First-principles data

Task: estimate the DFT (PBE) result for Al5Cu4Ni intermetallic [C2/m].
Answer: DOS within ~0.4 eV of EF 0.254 states/eV per atom and mixing enthalpy with respect to C2/m AlCu and C2/m AlNi -9.420 meV per atom

Q: What does DFT (PBE) give for the (10-10) facet of LaNiZn intermetallic [P-62m] (18.9 Å film)?
A: The DOS within ~0.2 eV of EF is 0.796 states/eV per atom.

Task: estimate the DFT (LDA) result for Mo3WS8 [Imm2].
Answer: calculated largest energy gap near the Fermi level 0.848 eV and calculated E_LUMO − E_HOMO 0.848 eV

Task: estimate the DFT (PBEsol) result for the (100) surface of CaPd2As2 [I4/mmm] (8.6 Å film).
Answer: vacuum work function 4.19 eV

Task: estimate the DFT (PBE) result for the lead tin telluride PbSnTe3 [R3m].
Answer: calculated bandgap 0.00 eV

Q: What does PBE+D3(BJ) give for Cu2WS2Se2 [Fmm2]?
A: The hole eff. mass (directional harmonic avg.) is 0.700 m_e, the Voigt–Reuss–Hill shear modulus is 21.88 GPa, the Young's modulus E in the Hill approximation is 53.54 GPa and the Poisson's ratio (Voigt–Reuss–Hill average) is 0.224.

Q: What does DFT (PBE) give for In2Ga2As3P [Pm]?
A: The mixing enthalpy with respect to Pmc21 InGaP2 and Pmc21 InGaAs2 is 1.070 meV per atom.

Q: What does PET-OMat-S (machine-learned potential) give for Hf2ZrTiO8 [C222]?
A: The cell volume per atom is 13.7 Å³ per atom.